K$_{2}$La(NO$_{3}$)$_{5}$·2H$_{2}$O(110) [Fdd2, #43]; DFT (r2SCAN); surface energy σ: 0.19 J/m^2
PdCu$_{2}$Be$_{3}$ [P$\bar{3}$m1, #164], H$_{\mathrm{i}}$ defect; DFT (r2SCAN); interstitial hydrogen binding energy: -0.92 eV; volume occupied by a single inserted H atom: 3.6 Å³; change in total magnetization of the cell upon insertion of one H atom: 0.00 μ_B
Cd$_{5}$(SH)S$_{4}$Cl [Pmn2$_{1}$, #31]; G₀W₀@r2SCAN; theoretical G₀W₀ gap: 2.64 eV
InAlTe2 [P63mc]; r2SCAN+rVV10; mean atomic volume: 33.3 Å^3/atom
Zr$_{2}$Sn [Pnma, #62], O$_{\mathrm{i}}$ defect; DFT (r2SCAN); interstitial oxygen binding energy: 4.65 eV; volume occupied by a single inserted O atom: 7.1 Å³; change in total magnetization of the cell upon insertion of one O atom: -0.67 μ_B
Sr$_{4}$Zr$_{3}$N$_{5}$ [R$\bar{3}$m, #166]; DFT (r2SCAN); mass density: 5.28 g cm⁻³; energy above the lowest-energy combination of other phases: 124 meV per atom; atomization energy per atom: 5.26 eV per atom; N(E$_{F}$): 0.37 per eV per atom
LuTeBr [Pmmn], (001) surface; DFT (r2SCAN); surface energy σ: 0.03 J/m^2
RaAc$_{11}$Sb$_{4}$Te$_{8}$ [Pmmm, #47]; r2SCAN+rVV10; theoretical bandgap: 0.00 eV
CsBaCaH$_{3}$S [P4/nmm, #129]; HSEsol; theoretical minimum direct energy gap: 3.62 eV; theoretical fundamental gap including spin–orbit effects: 3.56 eV; mass density: 3.59 g cm⁻³; energy above the lowest-energy combination of other phases: 18 meV per atom
Sr$_{3}$LuScO$_{6}$(11$\bar{2}$0) [R$\bar{3}$c, #167]; DFT (r2SCAN); VBM depth below vacuum: 3.84 eV
Li$_{2}$Ca(CO$_{3}$)$_{2}$·2H$_{2}$O [P2$_{1}$/c, #14]; r2SCAN+rVV10; theoretical band gap E$_{g}$ of an isolated single layer: 3.64 eV
NaY$_{2}$F$_{7}$ [R$\bar{3}$m, #166]; an estimate of Ce³⁺'s light (r2SCAN+U ΔSCF and a learned potential's force constants, scaled to measurement); estimated Ce³⁺ 5d→4f emission energy: 3.98 eV
BeInSiN$_{3}$(010) [Cc, #9]; DFT (r2SCAN); surface energy σ: 1.81 J/m^2
Ni3Pt6AuB [Cmcm]; DFT (r2SCAN); mass density: 16.89 g cm⁻³; atomization energy per atom: 5.28 eV per atom; N(E$_{F}$): 0.691 per eV per atom
Ca$_{3}$CdO$_{4}$ [C2/m, #12], put: acceptor, on: cation, density: 19, kelvin: 700, level: hse06-edges; py-sc-fermi, on r2SCAN's energies with HSE06's band edges; log10 of the free hole concentration in cm⁻³ at 700 K: 15.6; Fermi level relative to the VBM at 700 K: 0.75 eV
Ba$_{2}$MgZn$_{3}$As$_{4}$ [P4$_{2}$/mcm, #132]; r2SCAN+rVV10; mean atomic volume: 23.3 Å^3/atom
RbGeP [R3m]; HSE06+D3; theoretical minimum direct energy gap: 1.70 eV; theoretical fundamental gap including spin–orbit effects: 1.23 eV; mass density: 4.13 g cm⁻³; energy above the lowest-energy combination of other phases: 47 meV per atom
RhPd4Ga2Ge [Pbam]; r2SCAN+rVV10; total magnetic moment per atom: 0.00 μB per atom
Ti$_{2}$NbTc$_{3}$ [Cmmm, #65]; DFT (r2SCAN); mean atomic volume: 15.2 Å^3/atom
Sr3Cu2Mo4O16 [P-1], (001) surface; r2SCAN+U; adsorption energy E$_{ads}$ of H$_{2}$O on a surface metal or metalloid cation: -1.48 eV; adsorption energy E$_{ads}$ of CO on a surface metal or metalloid cation: -1.43 eV; E$_{ads}$(CO) − E$_{ads}$(H$_{2}$O) on a metal or metalloid ion: 0.06 eV
Mg3Co4ZnGe3Sb [P4/nmm]; DFT (r2SCAN); formation energy from the elements: -0.16 eV per atom
Lu$_{4}$GaTe$_{3}$ [P2/c, #13]; DFT (r2SCAN); formation energy from the elements: -1.22 eV per atom
wolframite-type ScNbO4 [P2/c]; r2SCAN+rVV10; total magnetic moment per atom: 0.00 μB per atom
Zn8Be8Ge15RuN32 [P-4]; B3LYP; theoretical fundamental gap including spin–orbit effects: 2.44 eV; mass density: 5.50 g cm⁻³; energy above the lowest-energy combination of other phases: 80 meV per atom
Sr$_{5}$Bi$_{2}$SnO$_{12}$ [P2$_{1}$/c, #14]; DFT (r2SCAN); mass density: 6.52 g cm⁻³; energy above the lowest-energy combination of other phases: 21 meV per atom; atomization energy per atom: 4.80 eV per atom
Ca$_{2}$Gd$_{3}$Bi$_{3}$TeO$_{13}$ [C2/m, #12]; DFT (r2SCAN); mass density: 6.31 g cm⁻³; energy above the lowest-energy combination of other phases: 56 meV per atom; atomization energy per atom: 5.30 eV per atom
SiTe$_{2}$ [Ibam, #72]; hybrid DFT (HSE06); theoretical minimum direct energy gap: 1.15 eV; theoretical fundamental gap including spin–orbit effects: 1.05 eV
Ru$_{6}$PdPt$_{6}$Au$_{8}$(001) [C2/m, #12], slab: large; DFT (r2SCAN); energy of hydrogen adsorption with the regularized-restored SCAN (r²SCAN) functional: -0.04 eV; *OOH adsorption energy ΔE from r2SCAN: 4.38 eV; ΔE(H*) − ΔE(OOH*) computed with r2SCAN: -4.42 eV
Sr$_{7}$CuIr$_{16}$O$_{48}$(10$\bar{1}$1) [P31m, #157]; DFT (r2SCAN) (remark: may be polar); surface energy σ: 0.85 J/m^2
Na$_{2}$Ge$_{2}$O$_{5}$ [P2$_{1}$/c, #14]; evGW0; theoretical bandgap: 6.81 eV
YBi$_{12}$Cu$_{6}$O$_{14}$Se$_{6}$ [P4mm, #99]; r2SCAN+rVV10; formation energy from the elements: -1.09 eV per atom
Fe$_{6}$CoGe(0001) [R$\bar{3}$m, #166]; DFT (r2SCAN); surface energy σ: 2.00 J/m^2